At the r²SCAN + SOC level, Cs$_{2}$EuBr$_{4}$ (I4/mmm) shows a spin magnetization of 0.27 T.
According to r²SCAN + SOC, Ti4Mn3Co (P4/mmm) has a spin magnetization of 0.18 T.
According to r²SCAN + SOC, SnVO$_{4}$ (Cmmm) has a spin magnetization of 0.18 T.
According to r²SCAN + SOC, YMnNi$_{4}$ (F-43m) has a spin magnetization of 0.79 T.